| formula | system | functional | remark | activation free energy at 25 °C (largest rise from the reactants or any earlier minimum, on or off the pathway) [kJ/mol] | log10 of the pseudo-first-order Eyring rate constant per bond in s⁻¹ at 25 °C and 1 mol/L etchant |
|---|---|---|---|---|---|
| cleavage of the Si–N bond by H3PO4 in water for the Si(NH2)3-N(CH3)SiH3 cluster model of SiCN | 1 M etchant, 3 more waters treated explicitly, associative channel | LC-ωPBE-D3(BJ)/SMD//B3LYP-D4 | this method missed its lab check; probably overstates the barrier, as another protonated group would leave first; ωB97M-V's Si-N barriers are far below those from measured etch rates | 60.5 | 2.2 |